First-principles data

MgCd₂Mn₃Te₆ (P4/mmm), at 2 GPa | PBEsol | electronic DOS in a window of about ±0.4 eV centered on the Fermi energy: 0.394 states/eV per atom | spin polarisation near the Fermi level: -9.42 % | maximum spin magnetic moment on a single atom: 4.049 Bohr magnetons
ordered Hg₀.₅Zn₁.₅SnO₃ (Pmm2), at 6 GPa | r2SCAN+rVV10 (remark: doubtful) | electronic DOS in a window of about ±0.4 eV centered on the Fermi energy: 0.082 states/eV per atom
ordered Cu₂Ge₀.₅Si₀.₅O₄ (P3m1) | PBEsol | electronic DOS in a window of about ±0.4 eV centered on the Fermi energy: 0.545 states/eV per atom | spin polarisation near the Fermi level: -61.47 % | maximum spin magnetic moment on a single atom: 0.622 Bohr magnetons
NbMo₃S₇Se (P3m1) | LDA | electronic DOS in a window of about ±0.4 eV centered on the Fermi energy: 0.191 states/eV per atom
V3CrO8 (Cmmm), +1.5% biaxial strain in the (001) plane, other dimensions held | PBEsol | electronic DOS in a window of about ±0.4 eV centered on the Fermi energy: 0.465 states/eV per atom | spin polarisation near the Fermi level: 67.47 % | maximum spin magnetic moment on a single atom: 2.041 Bohr magnetons | ΔE vs. the undeformed cell: 6.922 meV per atom | average in-plane stress (tensile positive): 7.414 GPa
NiAs-type CrSb, no spin | PBE | electronic DOS in a window of about ±0.4 eV centered on the Fermi energy: 1.216 states/eV per atom
Ce₂Ru₃Pt₃B₄ (P6/mmm), +1.5% uniaxial strain along [0001], other dimensions held | PBEsol (remark: doubtful) | electronic DOS in a window of about ±0.4 eV centered on the Fermi energy: 1.030 states/eV per atom | spin polarisation near the Fermi level: 15.96 % | maximum spin magnetic moment on a single atom: 0.258 Bohr magnetons
Hf₅NbC₆ (C2/m), +1% biaxial strain in the (001) plane | r²SCAN | electronic DOS in a window of about ±0.4 eV centered on the Fermi energy: 0.162 states/eV per atom | average in-plane stress (tensile positive): 5.766 GPa
TaNbCo4 (P-6m2), no spin | r²SCAN | electronic DOS in a window of about ±0.4 eV centered on the Fermi energy: 1.341 states/eV per atom
MgVPCl (P4/mmm), -1.5% biaxial strain in the (001) plane | PBE (remark: doubtful) | electronic DOS in a window of about ±0.4 eV centered on the Fermi energy: 0.634 states/eV per atom
ordered TiGe₀.₂₅Si₁.₇₅ (C2), +1% uniaxial strain along [001] | r²SCAN (remark: doubtful: the average over energy may be far from the value at the Fermi level itself, and can even change the other way) | electronic DOS in a window of about ±0.4 eV centered on the Fermi energy: 0.336 states/eV per atom
Hf3WTi2N6 (C2/m) | PBEsol | electronic DOS in a window of about ±0.4 eV centered on the Fermi energy: 0.420 states/eV per atom